First-principles data

## silver palladium rhodium oxide (AgPdRhO4) [Imma]
r²SCAN results
elastic shear modulus: 33.8 GPa
Young modulus: 94.8 GPa
Poisson's ratio ν: 0.40
calculated density: 7.35 g/cc
bulk modulus (K): 165 GPa
universal anisotropy index A^U: 0.66

## intermetallic YPtAl [Pnma]
r²SCAN results
elastic shear modulus: 36.7 GPa
Young modulus: 99.9 GPa
Poisson's ratio ν: 0.36
calculated density: 8.78 g/cc
bulk modulus (K): 121 GPa
universal anisotropy index A^U: 1.1

## intermetallic NbPdGa [I4mm]
r²SCAN results
elastic shear modulus: 74.7 GPa
Young modulus: 197 GPa
Poisson's ratio ν: 0.32
calculated density: 9.61 g/cc
bulk modulus (K): 183 GPa
universal anisotropy index A^U: 0.49

## HfTiZn6 [P4/mmm]
r²SCAN results
elastic shear modulus: 43.3 GPa
Young modulus: 115 GPa
Poisson's ratio ν: 0.33
calculated density: 8.39 g/cc
bulk modulus (K): 111 GPa
universal anisotropy index A^U: 4.4